Y5Ir4Si10 (P4/mbm): theory against experiment

Band gap: experiment: 0 eV (a metal, no gap) | calculated: r2SCAN 0.00 eV